formula, symmetry, system, theory, remark, result
Ti2CuPd5, I4/mmm, "(001) plane strained biaxially by -3.6%, remaining dimensions unchanged", DFT (PBEsol), -, lowest optical phonon frequency at Γ (imaginary shown as negative) 95.17 cm^-1
MgLaCu2, Fm-3m, +3.6% equibiaxial strain in (111), optB88-vdW, doubtful: the result may have an error that comes from the set-up or the analysis, lowest optical phonon frequency at Γ (imaginary shown as negative) 65.08 cm^-1
Ca2SnO4, Pbam, -, DFT (PBEsol), -, lowest optical phonon frequency at Γ (imaginary shown as negative) 103.9 cm^-1
C15 LaMg2, Fd-3m, -, HSE06 hybrid DFT, -, lowest optical phonon frequency at Γ (imaginary shown as negative) 55.80 cm^-1
TiCu2, Fd-3m, -, DFT (PBEsol), -, lowest optical phonon frequency at Γ (imaginary shown as negative) 105.8 cm^-1
SrCaZrPbO6, R3, +1.6% axial strain in the [1-100] direction, DFT (PBEsol), -, lowest optical phonon frequency at Γ (imaginary shown as negative) 104.0 cm^-1; direction-averaged optical dielectric constant 5.101; long-wavelength refractive index n∞ averaged over polarisation directions 2.259
NbNi2, Immm, +3.6% equibiaxial strain in (001), r2SCAN meta-GGA, -, lowest optical phonon frequency at Γ (imaginary shown as negative) 151.8 cm^-1
HgAl2, Fm-3m, using the AuAl2 cell parameters, HSE12+SOC, -, lowest optical phonon frequency at Γ (imaginary shown as negative) 254.9 cm^-1
CaF2-type NiSi2, -, +6.75% [110]/[001] shear strain, HSE06 hybrid DFT, -, lowest optical phonon frequency at Γ (imaginary shown as negative) 279.9 cm^-1
wolframite-type NiMoO4, P2/c, +2.4% uniaxial strain along [100], HSE06 hybrid DFT, not the ground state, lowest optical phonon frequency at Γ (imaginary shown as negative) 98.12 cm^-1
MgAg2SiSe4, I-42m, -3% uniaxial strain along [001], PET-MAD-S 1.6 (machine-learned potential), -, lowest optical phonon frequency at Γ (imaginary shown as negative) 41.34 cm^-1
MgCd3Zn3S7, R3m, -, r2SCAN meta-GGA, -, lowest optical phonon frequency at Γ (imaginary shown as negative) 26.84 cm^-1; mean κ_lat (T = 300 K) 7.821 W m-1 K-1; phonon thermal conductivity perpendicular to the c-axis at 300 K 8.757 W m-1 K-1; lattice thermal conductivity in the c direction at 300 K 5.950 W m-1 K-1; directionally averaged lattice thermal conductivity at 300 K without isotope scattering 8.133 W m-1 K-1
CuHg2AlS4, I-4, -, DFT (PBEsol), -, lowest optical phonon frequency at Γ (imaginary shown as negative) 37.09 cm^-1; mean κ_lat (T = 300 K) 1.334 W m-1 K-1; phonon thermal conductivity perpendicular to the c-axis at 300 K 1.367 W m-1 K-1; directionally averaged lattice thermal conductivity at 300 K without isotope scattering 1.339 W m-1 K-1
Sn3Ge3Si2, R3m, -, r2SCAN meta-GGA, -, lowest optical phonon frequency at Γ (imaginary shown as negative) 35.64 cm^-1
Ta4MoPd, P4/mmm, -, MACE-MPA-0 (machine-learned potential), -, lowest optical phonon frequency at Γ (imaginary shown as negative) 64.14 cm^-1
InAl4Sb5, Imm2, -, r2SCAN meta-GGA, -, lowest optical phonon frequency at Γ (imaginary shown as negative) 45.31 cm^-1; mean κ_lat (T = 300 K) 20.28 W m-1 K-1; directionally averaged lattice thermal conductivity at 300 K without isotope scattering 20.58 W m-1 K-1
Hg5SSe4, I-4m2, -, PET-MAD-S 1.6 (machine-learned potential), -, lowest optical phonon frequency at Γ (imaginary shown as negative) 18.04 cm^-1
β-HfMo2O8, C2/c, -2% equibiaxial strain in (001), DFT (PBEsol), -, lowest optical phonon frequency at Γ (imaginary shown as negative) 59.18 cm^-1
Ba2GeTe2F2, P-4m2, -, DFT (PBEsol), -, lowest optical phonon frequency at Γ (imaginary shown as negative) 35.81 cm^-1
TaNbPt2Au8, C2/m, using the TaNbPt2Pd8 cell parameters, r2SCAN meta-GGA, -, lowest optical phonon frequency at Γ (imaginary shown as negative) 61.53 cm^-1
TaNbPd2, P4/mmm, -, HSE06 hybrid DFT, -, lowest optical phonon frequency at Γ (imaginary shown as negative) 89.53 cm^-1
ZrTi5N6, P-3m1, -, PET-OMAD-S (machine-learned potential), -, lowest optical phonon frequency at Γ (imaginary shown as negative) 111.7 cm^-1
MoSSe, Cm, +0.75% biaxial strain in the (100) plane, r2SCAN+D3(BJ), -, lowest optical phonon frequency at Γ (imaginary shown as negative) 122.3 cm^-1
TiTa2W, P4/mmm, -, DFT-LDA, -, lowest optical phonon frequency at Γ (imaginary shown as negative) 91.42 cm^-1